DFT results

We ran DFT-PBEsol on orthorhombic Eu₂MgO₃ (space group No. 71) (-1.6% (010) biaxial strain) and found that its longest Eu bond length in the first coordination shell is 2.501 angstrom and its strain along the (010) plane normal is 0.938 %.